{"formula": "MgAl2", "sg": "P63/mmc", "xc": "r2SCAN meta-GGA", "field gradient Vzz (Mg) [×10²¹ V/m²]": -0.18, "field gradient's asymmetry (Mg)": 0.00, "quadrupole coupling size (Mg) [MHz]": 0.844, "highest NQR line (Mg) [MHz]": 0.253}
{"formula": "Ti2NbSnN", "sg": "Cmcm, no. 63", "xc": "r2SCAN meta-GGA", "field gradient Vzz (Ti) [×10²¹ V/m²]": 2.33, "field gradient's asymmetry (Ti)": 0.02, "quadrupole coupling size (Ti) [MHz]": 13.9, "highest NQR line (Ti) [MHz]": 2.98, "field gradient Vzz (Nb) [×10²¹ V/m²]": 13.5, "field gradient's asymmetry (Nb)": 0.29}